DFT results

CdCu2SiSSe3 in No. 8
functional: r²SCAN
mean atomic volume: 21.5 Å³ per atom

Co2Ni intermetallic in No. 141
functional: PBEsol+DMFT
largest screened d-shell local moment in the paramagnetic phase: 1.025 μB
maximum equal-time d-shell moment: 1.679 μB
quasiparticle mass enhancement 1/Z: 2.620

Y2CN2O2 in P63/mmc, B substituting for C, 1 in 6
functional: r2SCAN+rVV10
total spin magnetic moment of the cell: 1 μB
maximum site-projected spin moment: 0.204 μB

Al2AsSb in Pmm2, neutral H interstitial, 48-atom cell, from the pure elements
functional: HSE06
remark: doubtful: it includes the strain energy of another functional's geometry
E_form: 1.65 eV

cesium scandium sulfide (CsScS2) in No. 166, Pb substitutional on Sc, 1/7 substitution
functional: r²SCAN
lattice constant a: 3.927 angstrom
lattice parameter c: 23.90 angstrom
average bond length at the dopant site (6 nearest neighbors): 2.816 angstrom
change in average atomic volume: 2.587 %

YbAgBi intermetallic in No. 186, As substitutional on Bi, 1/12 substitution
functional: HSE06
remark: doubtful
density of electronic states g(E) within roughly 0.4 eV on either side of the Fermi level: 0.053 states/eV per atom

Hf5CN4 in No. 12, (110) facet, film thickness 12.1 Å
functional: HSE06
remark: doubtful: it includes the strain energy of another functional's geometry
surface formation energy: 2.76 J/m^2

Ta2NbW5 intermetallic in No. 115, Ti substitutional on Nb, 1/4 substitution
functional: r²SCAN
density of electronic states g(E) within roughly 0.4 eV on either side of the Fermi level: 0.599 states/eV per atom

tantalum iron telluride (TaFeTe2) in No. 156, nanosheet, 1 layer thick
functional: r2SCAN+D3(BJ)
remark: doubtful
electron work function: 4.34 eV

Sc3HfCo4 intermetallic in No. 47
functional: r²SCAN
lattice constant a: 3.139 angstrom
cell length b: 4.446 angstrom
lattice parameter c: 8.903 angstrom

SnGe3SeTe3 in No. 160
functional: TASK
calculated largest energy gap near the Fermi level: 0.683 eV
calculated E_gap (HOMO-LUMO): 0.683 eV

Ba3InSe4Cl in I4/mcm, neutral In vacancy, 36-atom cell
functional: r²SCAN
average nearest-neighbor outward relaxation at the defect site: -0.420 angstrom
greatest distance moved by any host atom: 0.762 angstrom